Q: What does optB88-vdW give for V$_3$MnGa$_2$C$_2$ [P$\bar{3}$m1, no. 164] (P-3m1 order with 17% unlike pairs) (remark: doubtful: it includes the strain energy of another functional's geometry)?
A: The configurational energy (P3m1 ordering taken as zero) is 0.265 meV/atom.